Calculated properties

Task: estimate the r²SCAN+rVV10 result for the reaction Al* + 3 F* + 3 H(Me2amd)(g) → Al vacancy + Al(Me2amd)3(g) + 3 HF(g) (Me2amd = N,N'-dimethylacetamidinate) at a top Al atom (originally bonded to 5 F) on 5-coordinate surface site on α-AlF<sub>3</sub>(01-12) (periodic surface cell, 1.92 nm² in area) (remark: this method missed its lab check on which materials etch).
Answer: overall reaction energy per atom removed 6.63 eV